Calculated properties

amorphous In-Zn oxide (In:Zn = 5:1), O atom (bonded to 3 In; 3.50 Å from the defect) at an O vacancy (charge 0; the missing O was bonded to 3 In and 1 Zn; nearest metals In at 1.8 Å, Zn at 2.4 Å, In at 2.6 Å, In at 2.7 Å and In at 3.0 Å)
functional: HSE06 on r²SCAN geometries
remark: such values missed their lab check; a learned potential made the glass; it may ionize in a larger cell
¹⁷O quadrupole coupling constant (C_Q): 4.00 MHz

amorphous In-Ga-Zn oxide (In:Ga:Zn = 2:1:1), O atom (bonded to 1 In, 1 Ga and 1 Zn; 3.59 Å from the defect) at an O vacancy holding two H (charge +2; as one H on metal and a hydroxyl; the missing O was bonded to 4 In; nearest metals In at 2.0 Å, In at 2.3 Å, In at 2.4 Å, In at 2.7 Å and In at 3.6 Å)
functional: LAK on r²SCAN geometries
remark: such values missed their lab check; a learned potential made the glass
¹⁷O quadrupole coupling constant (C_Q): 5.26 MHz

a-In–Ga–Zn–O with cation ratio In:Ga:Zn = 4:2:3, O atom (bonded to 1 In, 1 Ga and 2 Zn; 2.99 Å from the defect) at an O vacancy (charge 0; the missing O was bonded to 2 In and 1 Ga; nearest metals Ga at 1.4 Å, In at 1.8 Å, In at 2.3 Å, Zn at 2.7 Å and Zn at 3.4 Å)
functional: LAK on r²SCAN geometries
remark: such values missed their lab check; a learned potential made the glass; the sign means little, as η is near 1
¹⁷O quadrupole coupling constant (C_Q): -3.86 MHz

amorphous indium zinc oxide with an atomic In:Zn ratio of 1:2, O atom (bonded to 2 In and 2 Zn; 2.92 Å from the defect) at interstitial H (charge -1; as H on metal; nearest metals Zn at 1.6 Å, In at 1.9 Å, Zn at 2.7 Å, Zn at 2.8 Å and Zn at 2.8 Å)
functional: HSE06 on r²SCAN geometries
remark: such values missed their lab check; a learned potential made the glass; the structure isn't a minimum in HSE06; usually not the lowest form at this charge
¹⁷O quadrupole coupling constant (C_Q): 1.96 MHz

a-In–Ga–Zn–O with cation ratio In:Ga:Zn = 5:1:3, O atom (bonded to 1 Ga and 2 Zn; 3.23 Å from the defect) at an O vacancy (charge +2; the missing O was bonded to 2 In and 2 Zn; nearest metals Zn at 2.3 Å, In at 2.6 Å, Zn at 2.8 Å, In at 2.8 Å and Ga at 3.1 Å)
functional: LAK on r²SCAN geometries
remark: such values missed their lab check; a learned potential made the glass; includes a lasting rearrangement of the glass
¹⁷O quadrupole coupling constant (C_Q): 4.28 MHz

underdense amorphous InGaZnO$_4$ of density 4.75 g/cm³, O atom (neighbours Zn at 1.91 Å (which has 3 O), In at 2.10 Å (5 O), In at 2.10 Å (4 O); 2.87 Å from the defect) at an O vacancy (charge 0; the missing O was bonded to 2 In, 1 Ga and 1 Zn; nearest metals Zn at 1.8 Å, Ga at 1.9 Å, In at 2.6 Å, In at 2.6 Å and Ga at 3.3 Å)
functional: LAK on r²SCAN geometries
remark: such values missed their lab check; a learned potential made the glass
¹⁷O quadrupole coupling constant (C_Q): 5.47 MHz
EFG asymmetry parameter η: 0.37

a-In–Ga–Zn–O with cation ratio In:Ga:Zn = 4:1:1, O atom (bonded to 2 In and 1 Zn; 3.55 Å from the defect) at interstitial H (charge -1; as H on metal; nearest metals In at 1.9 Å, In at 2.0 Å, Ga at 2.8 Å, In at 3.0 Å and In at 3.1 Å)
functional: HSE06 on r²SCAN geometries
remark: such values missed their lab check; a learned potential made the glass; usually not the lowest form at this charge; the sign means little, as η is near 1
¹⁷O quadrupole coupling constant (C_Q): 4.38 MHz

amorphous-phase In$_2$O$_3$, O atom (bonded to 4 In; 2.91 Å from the defect) at interstitial H (charge -1; as H on metal; nearest metals In at 1.8 Å, In at 2.0 Å, In at 3.1 Å, In at 3.4 Å and In at 3.4 Å)
functional: r²SCAN
remark: such values missed their lab check; a learned potential made the glass; usually not the lowest form at this charge; includes a lasting rearrangement of the glass
¹⁷O quadrupole coupling constant (C_Q): 2.40 MHz
EFG asymmetry parameter η: 0.57

amorphous gallium zinc oxide with an atomic Ga:Zn ratio of 2:1, O atom (neighbours Ga at 1.84 Å (which has 4 O), Ga at 1.87 Å (5 O), Zn at 2.08 Å (4 O), Zn at 2.17 Å (5 O); 2.47 Å from the defect) at an O vacancy (charge +2; the missing O was bonded to 3 Ga; nearest metals Ga at 2.4 Å, Ga at 2.5 Å, Ga at 2.6 Å, Ga at 2.8 Å and Zn at 3.0 Å)
functional: LAK on r²SCAN geometries
remark: such values missed their lab check; a learned potential made the glass; includes a lasting rearrangement of the glass
¹⁷O quadrupole coupling constant (C_Q): 3.06 MHz
EFG asymmetry parameter η: 0.24

a-In–Ga–Zn–O with cation ratio In:Ga:Zn = 1:1:2, O atom (bonded to 3 In and 1 Zn; 3.81 Å from the defect) at an O vacancy (charge 0; the missing O was bonded to 1 In, 1 Ga and 1 Zn; nearest metals Ga at 1.4 Å, In at 1.8 Å, Zn at 2.4 Å, Zn at 3.2 Å and Zn at 3.3 Å)
functional: r²SCAN
remark: such values missed their lab check; a learned potential made the glass
¹⁷O quadrupole coupling constant (C_Q): 2.73 MHz
EFG asymmetry parameter η: 0.35

amorphous In-Ga-Zn oxide (In:Ga:Zn = 1:1:4), O atom (bonded to 1 Ga and 3 Zn; 3.90 Å from the defect) at an O vacancy holding one H (charge +1; as H on metal; the missing O was bonded to 4 Zn; nearest metals Zn at 2.0 Å, Zn at 2.0 Å, Zn at 2.0 Å, Zn at 3.0 Å and Zn at 3.4 Å)
functional: r²SCAN
remark: such values missed their lab check; a learned potential made the glass
¹⁷O quadrupole coupling constant (C_Q): -2.64 MHz
EFG asymmetry parameter η: 0.74

amorphous In-Ga-Zn oxide (In:Ga:Zn = 2:2:1), O atom (bonded to 3 In and 1 Zn at 1.93 to 2.27 Å), defect-free, quenched sample 3
functional: LAK on r²SCAN geometries
remark: such values missed their lab check; a learned potential made the glass
¹⁷O quadrupole coupling constant (C_Q): 1.37 MHz